Calculated properties

cubic boron arsenide, substitutional I impurity at the As site / r2SCAN meta-GGA / d_NN(I–B) at q = +1 2.29 angstrom / I displacement from the ideal lattice site, charge state +1 0.07 angstrom